First-principles data

Within r2SCAN+D3(BJ)-ATM, C5Ti8 (R-3m) (+1% (11-20) biaxial strain, out-of-plane dimension fixed) is found to have a density of states within about 0.4 eV of the Fermi level of 0.477 states/eV per atom, an energy relative to the unstrained cell of 3.388 meV/atom and a mean in-plane stress, positive in tension of 4.277 GPa. MnPt3 (Pm-3m) (on the lattice of MnCo3) was studied in DFT-PBEsol (remark: doubtful), where its mean Fermi velocity equals 4.233 10⁵ m/s. Within DFT-PBEsol, O2V (Fm-3m) is found to have a magnetic moment of 0.3 μB per atom. Within DFT-PBE, Ni9Si4Tb (I4/mcm) is found to have a formation energy of -0.6 eV per atom.